crystal, system, theory, remark, result
"initially bare NiAl(110), after adsorbing 13.0 Br per nm²", "reaction Br(g) → Br(surface), 0.92 nm² cell", RPBE//r2SCAN+rVV10, "r2SCAN+rVV10 missed its lab check; a rebuilt layer, which a real surface needn't reach", mean reaction energy (from zero up to this coverage) -2.21 eV
tetragonal (P42/nmc) Hf0.5Zr0.5O2 with Mg on 3.12% of the cation sites and compensating vacancies on 1.56% of the O sites, "clamped to the polar phase's (001) plane at -3% biaxial strain, in its own lowest orientation, one quasi-random Zr16Hf15MgO63 cell", DFT-PBEsol, the same calculation in r2SCAN+rVV10 missed its lab check, energy relative to the polar Pca21 film 2.6 meV per formula unit
amorphous SiO2 surface bearing 4.1 OH groups per nm², "reaction [C11H19O2]* + RuO4 → [C11H19O2]O2RuO2* at a full inhibitor layer of 2,2,6,6-tetramethyl-3,5-heptanedione (enol) (bound by Hthd + OH* → C11H19O2* + H2O; 1.4 per nm²), 1.45 nm² cell", rev-vdW-DF2//r2SCAN+rVV10, not checked against measurements; one patch of a glass that a learned potential made; the reference layer relaxed to a lower form; the slab has a lower form, transition-state energy (relative to the separated reactants) 0.22 eV; activation barrier (from the adsorbed state) 0.56 eV; reaction energy (from the separated reactants to the adsorbed products) -0.87 eV
gas-phase dissociative ionization e⁻ + MeSO3H → CH2SO2OH + H⁺ + 2 e⁻, parent molecule: methanesulfonic acid, B2GP-PLYP-D3(BJ)//ωB97X-D3(BJ), not checked against measurements, thermochemical threshold energy at 0 K 17.95 eV
Al(CH3) overlayer on Ir(111), 1.03 nm² cell, rev-vdW-DF2, "not checked against measurements; a forced packing, past saturation", "mean formation energy per adsorbate (11.6 per nm², against Al(s), CH4(g) and H2(g)) -0.72 eV"
amorphous In-Ga-Zn oxide (In:Ga:Zn = 2:1:1), "O atom (bonded to 3 In and 1 Zn; 3.24 Å from the defect) at an O vacancy (charge 0; the missing O was bonded to 2 In, 1 Ga and 1 Zn; nearest metals Ga at 1.7 Å, In at 2.0 Å, In at 2.2 Å, Zn at 2.2 Å and Zn at 3.1 Å)", DFT-r2SCAN, not checked against measurements; a learned potential made the glass; it may ionize in a larger cell; with the core hole its sign may differ, initial-state O 1s binding-energy shift (relative to its element's mean in the defect-free film) 0.12 eV; initial-state O 1s binding-energy shift (relative to the same atom without the defect) 0.01 eV
tetragonal (P42/nmc) ZrO2, "clamped to the polar phase's (101) plane at -2% biaxial strain, in its own lowest orientation", r2SCAN+rVV10, this method missed its lab check, "mean static permittivity (at fixed strain) 38.2; static permittivity normal to the film (at fixed strain, with its fourfold axis at about 45° to the film's normal) 38.2; lowest principal static permittivity (at fixed strain) 17.9; middle principal static permittivity (at fixed strain) 43.6; highest principal static permittivity (at fixed strain) 53.3"
amorphous In-Ga-Zn oxide (In:Ga:Zn = 4:2:3), "O atom (bonded to 2 In, 1 Ga and 1 Zn; 3.44 Å from the defect) at interstitial H (charge +1; as a hydroxyl; nearest metals In at 2.6 Å, In at 2.7 Å, Zn at 2.9 Å, In at 3.2 Å and In at 3.3 Å)", LAK on r2SCAN geometries, "such values missed their lab check; a learned potential made the glass; the sign means little, as η is near 1", quadrupole coupling C_Q of ¹⁷O -1.77 MHz
gas-phase reaction Mo(cyclo[CH2CHCHCHCHCHCH])(CO)2 + Si(OH)(NH2)3 → MoH(cyclo[CH2CHCHCHCHCHCH])(OSi(NH2)3)(CO)2, second reactant: a molecular model of a silanol on nitride; surface modeled: silicon nitride, transition-state theory with Eckart tunneling on ωB97M-V//ωB97X-D3(BJ), not checked against measurements, "log10 of the reaction probability per collision (100 °C, high-pressure limit) -8.0; log10 of the reaction probability per collision (200 °C, high-pressure limit) -7.8; log10 of the reaction probability per collision (300 °C, high-pressure limit) -7.7; log10 of the reaction probability per collision (400 °C, high-pressure limit) -7.7"
"GaN (11-20) surface, otherwise clean", "reaction NH3(g) + H* → NH2* + H2(g) (exchange with a surface group; the molecule's H atom bonds to the surface group's H atom, and the rest of the molecule stays on the surface) at a surface Ga atom, 1.14 nm² cell", r2SCAN+rVV10, the saddle covers only a later part of the step, zero-point correction to the activation barrier (from the adsorbed state) -0.19 eV; zero-point correction to the transition-state energy (relative to the separated reactants) -0.05 eV
gaseous AlO2, name: aluminium dioxide, B2GP-PLYP-D3(BJ)//ωB97X-D3(BJ), not checked against measurements, vertical ionization energy 10.48 eV; vertical electron affinity 4.09 eV; adiabatic electron affinity 4.23 eV; anion vertical detachment energy 4.40 eV
thermal ALD of TiSi2 on silicon-terminated TiSi2(111) (C54 structure) with TiF4 as the precursor followed by Si3H8 as the co-reactant, "doses: 10 Pa for 2 s then 100 Pa for 10 s, with 5 s purges", a mean-field microkinetic model on rev-vdW-DF2 (worse than guessing on published processes), "this model missed its lab check; some by-products' volatility is assumed; saturation is unsure, as dense layers rebuild the surface; no growth of TiSi2; that may be false, as this functional puts deposition too far uphill", net Si growth per cycle (100 °C) 0.00 atoms/nm²; net Ti growth per cycle (100 °C) 0.00 atoms/nm²; net Si growth per cycle (200 °C) 0.11 atoms/nm²; net Ti growth per cycle (200 °C) 0.056 atoms/nm²